DFT results

PBEsol predicts that the ordered Hg₀.₄Zn₀.₆S (112̄0) surface (R3m) (7.8 Å thin film) has a mean distance to the closest neighbouring atom of 2.326 angstrom, a film thickness (nucleus to nucleus) of 6.816 angstrom and a minimum nearest-neighbour distance of 2.233 angstrom.

PBEsol gives the Ga₃AlAs₃Sb (010) surface (Cm) (6.1 Å thin film) an E_surf of 0.69 J/m^2.

PBEsol predicts that the WN (101̄0) surface (P6₃mc) (5.0 Å thin film) has an E_surf of 1.40 J/m^2.

rVV10 gives a two-dimensional crystal of rhombohedral CrCl₃ (thickness of 2 layers) an energy of cleavage of 0.27 J/m^2.

PBEsol gives neutral antisite Mo on the Ti sublattice in TiMoN₂ (P3̄m1) (36-atom simulation cell) an average outward breathing displacement of the defect's nearest neighbours of 0.022 angstrom and a displacement d_max of the most displaced host atom of 0.025 angstrom.

HSE06 predicts that a two-dimensional crystal of Sn₃SeS₅ (R3) (1L nanosheet) (remark: doubtful) has an ionization energy of 7.22 eV.

PBE predicts that HfTaZr₂Nb₄W₄ (Pmm2) has a density of states within about 0.4 eV of the Fermi energy of 0.712 states/eV per atom.

CHGNet 0.3.0 (machine-learned potential) gives ordered MgSe₀.₇₅S₀.₂₅ (Pm3̄m) an E_mix (ref. MgS and MgSe, both Fm3̄m) of 9.209 meV/atom.